Calculated properties

When Cu2AgTi (Fm-3m, no. 225) is calculated with PBEsol+SOC, the density of states N(E) averaged over approximately EF ± 0.2 eV is 0.765 states/eV per atom and the Fermi-surface average of vF is 3.362 10⁵ m/s.
We ran SCAN on Cu4IrHf (F-43m, no. 216) and found that its density of states N(E) averaged over approximately EF ± 0.2 eV is 0.729 states/eV per atom.
When Pd3Ag (Pmm2) is calculated with GGA-PBEsol, the density of states N(E) averaged over approximately EF ± 0.2 eV is 1.413 states/eV per atom, the Fermi-surface average of vF is 2.479 10⁵ m/s, the free-carrier plasma energy averaged over all directions is 4.741 eV and the ρ × λ (directional average) is 7.919 10⁻¹⁶ Ω m².
When Zn2CuLi (P6_3/mmc, no. 194) is calculated with r²SCAN, the density of states N(E) averaged over approximately EF ± 0.2 eV is 0.384 states/eV per atom.